[11̄0] STGB Σ99(771) of fcc-Cu; RPBE (remark: the same calculation in r2SCAN missed its lab check); interfacial energy of the grain boundary 0.567 J m-2
Σ25 (430)/[001] symmetric tilt boundary in fcc rhodium; DFT-PBEsol (remark: the same calculation in r2SCAN missed its lab check); interfacial energy of the grain boundary 1.545 J m-2